First-principles data

| crystal | case | functional | remark | result |
|---|---|---|---|---|
| polar orthorhombic (Pca21) HfO2 with Sr on 6.25% of the cation sites and Ta on 12.5% of the cation sites | stress-free, one quasi-random Hf26Ta4Sr2O64 cell, lowest unconstrained path found for polarization reversal in 32 formula units | r²SCAN+rVV10 | the saddle is unconfirmed | V‡ per cation site 35.18 Å³; calculated bandgap energy (at the transition state) 4.08 eV |
| wurtzite Zn0.67Mg0.33O with In on 4.17% of the cation sites and compensating vacancies on 2.08% of the cation sites | stress-free, one quasi-random Zn29Mg16In2O48 cell, lowest unconstrained path found for polarization reversal in 48 formula units | r²SCAN+rVV10 | - | V‡ per cation site 22.90 Å³; axial ratio c/a of the saddle-point configuration 1.355; calculated bandgap energy (at the transition state) 1.92 eV |
| Ca and Ti co-doped wurtzite GaN (8.33% and 8.33% of cation sites, respectively) | (0001) film, in-plane biaxial strain 0%, a single quasi-random Ga40Ca4Ti4N48 configuration | r²SCAN+rVV10 | - | cell volume normalized per cation site 23.63 Å³; lattice parameter ratio c/a 1.607; mean internal coordinate u 0.3804; mean in-plane stress (tensile positive) 0.0 GPa |
| Hf0.5Zr0.5O2 with the monoclinic P21/c structure, Zn acceptors on 3.12% of the cation sublattice, O-site vacancies (1.56%) providing charge compensation | on a (111) polar-phase template at +2% epitaxial strain, in its own energetically favored orientation, one Zr16Hf15ZnO63 quasirandom configuration | r²SCAN+rVV10 | - | cell volume normalized per cation site 33.58 Å³; mean in-plane stress (tensile positive) -1.6 GPa |
| wurtzite Al0.75Sc0.25N with Hf on 4.17% of the cation sites and C on 4.17% of the anion sites | stress-free, one quasi-random Al34Sc12Hf2C2N46 cell, uniform polarization reversal through the layered hexagonal structure | r²SCAN+rVV10 | - | V‡ per cation site 21.81 Å³; axial ratio c/a of the saddle-point configuration 1.285; calculated bandgap energy (at the transition state) 1.78 eV |
| antipolar orthorhombic (Pbca) ZrO2 with Sr on 6.25% of the cation sites and compensating vacancies on 3.12% of the O sites | clamped to the polar phase's (001) plane at +2% biaxial strain, in its own lowest orientation, one quasi-random Zr30Sr2O62 cell | r²SCAN+rVV10 | - | cell volume normalized per cation site 34.88 Å³; mean in-plane stress (tensile positive) 5.0 GPa |
| orthorhombic Pca2_1 Hf0.5Zr0.5O2:Mg (3.12% of cation sites) with compensating vacancies on 1.56% and additional uncompensated vacancies on 1.56% of the O sites | zero external stress, random alloy modelled by one Zr16Hf15MgO62 SQS | r²SCAN+rVV10 | - | cell volume normalized per cation site 33.39 Å³; mean polar shift of the anions from ideal fluorite positions 0.270 Å |
| Li and Ta co-doped wurtzite GaN (16.7% and 16.7% of cation sites, respectively) | zero external stress, random alloy modelled by one Ga32Li8Ta8N48 SQS | r²SCAN+rVV10 | - | cell volume normalized per cation site 23.51 Å³; lattice parameter ratio c/a 1.571; mean internal coordinate u 0.3887 |
| Zn/Hf co-substituted AlN in the layered hexagonal phase, kept flat, with cation-site fractions of 8.33% and 8.33%, respectively | Al40Zn4Hf4N48 SQS supercell, one configuration, coherent with wurtzite (0001) at +3% biaxial strain | r²SCAN+rVV10 | - | cell volume normalized per cation site 20.04 Å³; lattice parameter ratio c/a 1.341; mean in-plane stress (tensile positive) -10.9 GPa |
| antipolar orthorhombic (Pbca) HfO2 with La on 12.5% of the cation sites and compensating vacancies on 3.12% of the O sites, with the dopants filling adjacent cation planes in turn, normal to the polar phase's b axis | stress-free, Hf28La4O62 cell | r²SCAN+rVV10 | - | cell volume normalized per cation site 34.29 Å³ |
| wurtzite-structure GaN with 16.7% of its cation sites occupied by In | (0001) film, +2% biaxial strain, Ga40In8N48 SQS cell, homogeneous polarization switching via the h-BN-like structure | r²SCAN+rVV10 | - | V‡ per cation site 23.36 Å³; axial ratio c/a of the saddle-point configuration 1.500; calculated bandgap energy (at the transition state) 1.69 eV |
| wurtzite ZnO with Sc on 12.5% of the cation sites and compensating vacancies on 6.25% of the cation sites | stress-free, one quasi-random Zn39Sc6O48 cell, lowest unconstrained path found for polarization reversal in 48 formula units | r²SCAN+rVV10 | - | V‡ per cation site 23.08 Å³; axial ratio c/a of the saddle-point configuration 1.384; calculated bandgap energy (at the transition state) 1.91 eV |
| Be+Ti co-substituted rocksalt AlN (cation-site fractions: 12.5% Be, 12.5% Ti) | zero external stress, random alloy modelled by one Al36Be6Ti6N48 SQS | r²SCAN+rVV10 | - | cell volume normalized per cation site 16.66 Å³ |
| cubic (B1) GaN with 18.8% Ca on the cation sublattice and 6.25% compensating vacancies on the N sublattice | zero external stress, random alloy modelled by one Ga39Ca9N45 SQS | r²SCAN+rVV10 | - | cell volume normalized per cation site 21.66 Å³ |
| antipolar orthorhombic (Pbca) ZrO2 with Al on 12.5% of the cation sites and compensating vacancies on 3.12% of the O sites | clamped to the polar phase's (001) plane at 0% biaxial strain, in its own lowest orientation, one quasi-random Zr28Al4O62 cell | r²SCAN+rVV10 | - | cell volume normalized per cation site 32.97 Å³; mean in-plane stress (tensile positive) 0.8 GPa |
| vacancy-compensated, anion-doped Pca2₁ Hf0.5Zr0.5O2 with C on 3.12% of anion sites and 3.12% of O sites empty | stress-free, one SQS (Hf16Zr16C2O60), homogeneous switching, polar layers become spacers and spacers become polar | r²SCAN+rVV10 | - | V‡ per cation site 33.81 Å³; calculated bandgap energy (at the transition state) 2.56 eV |
| vacancy-compensated Ga-doped ZrO2 in the antipolar Pbca structure, 6.25% Ga on cation sites, 1.56% V_O on O sites | on a (111) polar-phase template at +2% epitaxial strain, in its own energetically favored orientation, one Zr30Ga2O63 quasirandom configuration | r²SCAN+rVV10 | - | cell volume normalized per cation site 34.22 Å³; mean in-plane stress (tensile positive) 6.5 GPa |
| vacancy-compensated Sr-doped HfO2 in the antipolar Pbca structure, 6.25% Sr on cation sites, 3.12% V_O on O sites | on a (001) polar-phase template at +2% epitaxial strain, in its own energetically favored orientation, one Hf30Sr2O62 quasirandom configuration | r²SCAN+rVV10 | - | cell volume normalized per cation site 34.09 Å³; mean in-plane stress (tensile positive) 5.3 GPa |
| cerium-doped ZrO2 in the polar Pca2_1 phase, Ce on 6.25% of cation sites | on a (111) polar-phase template at +1% epitaxial strain, in its own energetically favored orientation, one Zr30Ce2O64 quasirandom configuration | r²SCAN+rVV10 | - | cell volume normalized per cation site 34.79 Å³; mean in-plane stress (tensile positive) 3.6 GPa |
| polar orthorhombic (Pca21) HfO2 with Ho on 12.5% of the cation sites and compensating vacancies on 3.12% of the O sites | stress-free, one quasi-random Hf28Ho4O62 cell, uniform polarization reversal with the polar and spacer layers swapping roles | r²SCAN+rVV10 | 4f levels left out | V‡ per cation site 33.86 Å³; calculated bandgap energy (at the transition state) 4.42 eV |
| Ca-substituted polar orthorhombic HfO2 with Ca on 6.25% of cation sites and 3.12% of the O sites vacant to compensate it | on a (111) polar-phase template at +2% epitaxial strain, in its own energetically favored orientation, one Hf30Ca2O62 quasirandom configuration | r²SCAN+rVV10 | - | cell volume normalized per cation site 34.17 Å³; mean in-plane stress (tensile positive) 6.2 GPa |
| La,Cl-codoped polar orthorhombic ZrO2 (Pca2₁) with La on 3.12% of cation sites and Cl on 1.56% of anion sites | zero stress, single Zr31LaO63Cl SQS, lowest-energy unconstrained switching path found, 32 f.u. reversed | r²SCAN+rVV10 | the saddle is unconfirmed | V‡ per cation site 34.98 Å³; calculated bandgap energy (at the transition state) 4.47 eV |
| rock salt Al0.75Sc0.25N with Ca on 2.08% of the cation sites and O on 2.08% of the anion sites | stress-free, one quasi-random Al35Sc12CaN47O cell | r²SCAN+rVV10 | - | cell volume normalized per cation site 18.37 Å³ |
| tetragonal ZrO2 (P42/nmc) in which aluminum takes 6.25% of the metal sites by successively filling neighboring metal planes normal to the polar phase's c axis and is compensated by vacancies at 1.56% of the oxygen positions | no external stress, supercell composition Zr30Al2O63 | r²SCAN+rVV10 | - | cell volume normalized per cation site 33.26 Å³ |